Compound	Space group	System	Theory	Remark	Highest Γ-point phonon frequency [cm⁻¹]
Ag2Ba2H2SeTe	P4mm	constrained to the Ba2Ag2SeTeF2 lattice	PET-MAD-S 1.6+D3(BJ) (machine-learned potential)	without LO-TO splitting	819
α-iron disilicide	-	-	SG4	without LO-TO splitting	555
AuGaLa4	P4/mmm	-	MACE-MPA-0 (machine-learned potential)	without LO-TO splitting	117
Sr2PtO4	Cmmm	-	DFT-PBEsol	without LO-TO splitting	525
Ga3SbSe4Te2	Cm	-	DFT-PBEsol	without LO-TO splitting	262
ordered Mg0.4Cd0.4Hg0.2Te	R3m	(0001) biaxial strain, ε = -1.2%	DFT (r2SCAN)	without LO-TO splitting	277
LuScCu2O4	P-3m1	-	r²SCAN+D3(BJ)	without LO-TO splitting	753
MgSn5	P-62m	+2.25% uniaxial strain parallel to [0001]	DFT-PBEsol	without LO-TO splitting	149
vanadium monoselenide (VSe)	P6_3/mmc	(0001) biaxial strain, ε = -2.4%	MACE-MPA-0 (machine-learned potential)	not the ground state; without LO-TO splitting	201
Lu3NbO7	Cmcm	constrained to the La3NbO7 lattice	DFT (r2SCAN)	without LO-TO splitting	847
Sr6SnO8	Fm-3m	-	DFT (r2SCAN)	without LO-TO splitting	505
TaAu	P4/nmm	-	EAM (force field)	doubtful: it relaxed to a cell whose proportions differ from the given one's by over 8%; without LO-TO splitting	138